Calculated properties

Calculations on a Zn atom (bonded to 4 O at 1.88 to 2.08 Å) in reduced-density amorphous InGaZnO₄ (ρ = 4.75 g cm⁻³) (defect-free, melt-quenched sample 7) with r2SCAN with semicore states (remark: such values missed their lab check; a learned potential made the glass) yield a quadrupole coupling C_Q of ⁶⁷Zn of -26.2 MHz.